First-principles data

| Compound | Symmetry | Case | Functional | Remark | Result |
|---|---|---|---|---|---|
| the reaction SiHF* → SiH* + F* on Ir(211) | - | - | rev-vdW-DF2 | this method missed its lab check | energy barrier for the surface reaction from the adsorbed initial state 1.03 eV |
| InGaZnO4 (amorphous, quench rate = 3 K/ps) | - | Ga atom (neighbours O at 1.81, 1.81 and 1.87 Å; nearest metal Zn at 2.82 Å; 1.55 Å from the defect) with the most spin in its sphere at an O vacancy (charge +1; the missing O was bonded to 2 In, 1 Ga and 1 Zn; nearest metals Ga at 1.5 Å, Zn at 2.0 Å, In at 2.1 Å, In at 2.6 Å and Zn at 3.3 Å) | r2SCAN | not checked against measurements; a learned potential made the glass; this method's Ga and In couplings were 30 to 70% too small in two measured radicals; the isotropic part lacks core polarization; this form is never the stable one in HSE06 | a_iso for ⁶⁹Ga 1090 MHz; ⁶⁹Ga principal HFCC (smallest in magnitude) 1036 MHz; intermediate-magnitude principal component of the gallium-69 hyperfine interaction 1039 MHz; ⁶⁹Ga hyperfine coupling A_zz (largest-magnitude principal value) 1196 MHz |
| unsupported (-101) nanosheet comprising 8 cationic layers of m-HfO2 (P21/c) | - | at +1.5% biaxial strain, bare | HSE06 on r2SCAN+rVV10 geometries | not checked against measurements | γ_surf (mean of both faces, relative to the equally strained crystal) 1.4 J/m²; E − E_bulk(monoclinic P21/c, unstrained) 417.4 meV per cation; ΔE_bulk of the parent crystal at the same strain vs. the strain-free m-phase (P21/c) 21.4 meV per cation; vacuum-level difference ΔE_vac between the two sides (absolute value) 0.00 eV |
| gaseous RuH2F2⁺ | - | rearranged, cation of: difluorodihydridoruthenium | ωB97M-V//ωB97X-D3(BJ) | - | ground-state spin multiplicity (2S + 1) 4 |
| Pbcn GeO2 (001) slab model (α-PbO2 prototype, 8 cation layers, no substrate) | - | indexed on a 4.3 × 5.3 × 4.8 Å cell, bare | r2SCAN+rVV10 | not checked against measurements | effective CN in cation plane 1, numbered from the surface inward and averaged over both faces 4.0; effective CN in cation plane 2, numbered from the surface inward and averaged over both faces 6.0; effective CN in cation plane 3, numbered from the surface inward and averaged over both faces 5.9; effective CN in cation plane 4, numbered from the surface inward and averaged over both faces 6.0 |
| ScAl3 | Pm-3m | disorder due to antisite defects, long-range order parameter 0.49, where 1 is ordered and 0 random | LDA on PBEsol geometries | - | N(E_F) 0.57 states/(eV atom); excess energy per atom over the defect-free crystal 0.228 eV per atom |
| subsurface carbon occupying an interstitial position in W(110) | - | 1.8 C atoms/nm², most stable site 2.15 to 4.3 Å deep | rev-vdW-DF2 | - | lowest of three vibrational eigenfrequencies with only the C atom free to move 544 cm^-1; middle of the three vibrational frequencies of C (host atoms fixed) 565 cm^-1; ν_max(C) (highest of 3 modes, fixed host) 958 cm^-1 |
| clean NiSi(010) slab (Miller indices referred to the Pnma cell with b shortest) | - | surface Ni atom (bonded to 4 Si, and to C of the adsorbate; 0.2 Å above the adsorbate-free surface's top heavy atom) beside reacted Cr(CO)6 (split into C5CrO5 (on Ni and Si) and CO (on Ni)), coverage 0.89 per nm² | RPBE ΔSCF on r2SCAN+rVV10 geometries | its lab check passed, but had no case like this; the thin slab distorts; the surface is metastable, as it has a lower form; its calibration, in a metal, may not carry over; other products may be lower | Ni 2p3/2 core-electron binding energy (CEBE) from E_F on a scale anchored to one measured line 853.69 eV |